Simulation summary

Calculations on monoclinic C6N6O3 [P2_1] (at 6 GPa) with r2SCAN+D4 (remark: doubtful) yield a direction-averaged hole mass mh (harmonic mean) of 2.927 m₀.